First-principles data

Crystal	Symmetry	Case	Method	Remark	Result
Co$_4$Pt$_4$Ni	I4/mmm	-	PBEsol+DMFT	-	long-time d-shell moment in the paramagnet (maximum over sites) 1.127 μ_B; largest instantaneous d-shell magnetic moment 1.742 μ_B; QP mass enhancement 2.447
Hf$_4$NiSb	P4/mcc	-	BEEF-vdW	-	N(E) within ~0.4 eV of E$_F$ 0.982 states/eV per atom
YUO$_4$	P4/mmm	biaxially strained by +2.4% in the (001) plane, cell otherwise fixed	HSE	doubtful	theoretical band gap 0.00 eV
SnTiMoS$_6$	P3m1	-	OFR2	-	N(E) within ~0.2 eV of E$_F$ 0.233 states/eV per atom